First-principles data

| Formula | System | Functional | Remark | Surface reaction energy ΔE, each adsorbate in its own cell [eV] |
|---|---|---|---|---|
| the reaction SiH2Cl2* → SiH2Cl* + Cl* on Si-terminated IrSi(011) (axes b < a < c) | - | RPBE//rev-vdW-DF2 | not checked against measurements | -1.56 |
| *SiBr$_2$Cl$_2$ → *SiBrCl$_2$ + *Br on t-MoSi$_2$(112) (tetragonal phase, Si-terminated) | - | r2SCAN+rVV10//rev-vdW-DF2 | not checked against measurements | -1.65 |
| the reaction CHCCHCHC* → CCHCHC* + CH* on Co(0001) | - | RPBE//rev-vdW-DF2 | not checked against measurements | 0.63 |
| Br–H bond scission in adsorbed HBr on Mo(110) with a Br precoverage of 6.2 × 10^14 cm⁻² | 1.12 nm² cell | r2SCAN+rVV10//rev-vdW-DF2 | not checked against measurements | -2.44 |